[r2SCAN] silicon [Fd3̄m], O_Si at the perfect screw dislocation, Burgers vector 1/2⟨110⟩, line along ⟨110⟩, core structure: glide set, reconstructed with a double period, one defect per 15.4 Å of line: shortest bond length of O at the dislocation core in the 0 charge state = 1.68 Å, Löwdin charge on O at the dislocation core in charge state 0 = -0.78 e, distance from the dislocation core center to the most stable site, q = 0 = 3.2 Å, excess Voronoi volume, in the undecorated dislocation core, of the lowest-energy site for defect charge 0 = 4.8 %